DFT results

At the hybrid DFT (HSE06) level, cubic ordered W₀.₇₅Mo₀.₂₅ (Pm-3n, #223) (remark: doubtful) shows a density of states within about 0.2 eV of the Fermi level of 0.232 states/eV per atom.